Calculated properties

compound	case	method	remark	O 1s XPS binding energy shift (initial-state approximation) referenced to the mean of all O sites in the defect-free film [eV]	initial-state oxygen 1s core-electron binding energy minus that of the same atom without the defect [eV]
a-InGaZnO$_4$ (cooling rate 270 K/ps)	O atom (bonded to 3 In and 1 Ga; 3.85 Å from the defect) at an O vacancy holding one H (charge -1; as H on metal; the missing O was bonded to 1 In, 1 Ga and 2 Zn; nearest metals Zn at 1.8 Å, In at 2.0 Å, Ga at 2.2 Å, Zn at 2.3 Å and In at 3.4 Å)	r2SCAN	not checked against measurements; a learned potential made the glass; it may ionize in a larger cell; metals trap two of the electrons, and in HSE06 such forms are almost never as stable as charge +1; includes a lasting rearrangement of the glass; without the cell's charged background, about 0.2 eV higher per unit of positive charge; with the core hole its sign may differ	-0.15	-0.36